DFT results

| crystal | space group | case | theory | remark | mean electron effective mass [electron masses] |
|---|---|---|---|---|---|
| hexagonal MoTe2 | - | -0.75% (11-20) biaxial strain | LDA | doubtful | 0.43 |
| ZrSi5C6 | P-4m2 | - | GFN1-xTB (tight binding) | doubtful | 1.09 |
| C4Si | R3m | uniaxial strain ∥ [0001]: +2.4%, transverse dimensions constant | r2SCAN | - | 0.43 |
| C14H12N2S4 | P-1 | - | LDA | doubtful | 2.30 |
| RbYIn2Br6 | R3 | - | r²SCAN+rVV10 | doubtful | 2.22 |
| C6H4BBrO2 | C2/c | -2.25% (001) biaxial strain | LDA | - | 1.47 |
| PbZn2O3 | Immm | - | LDA | - | 0.91 |
| Ge4SnSe2Te3 | R3m | - | r2SCAN | - | 0.26 |